Calculated properties

Task: estimate the r²SCAN result for GaTaO4 (I41md).
Answer: V/N 10.8 Å^3/atom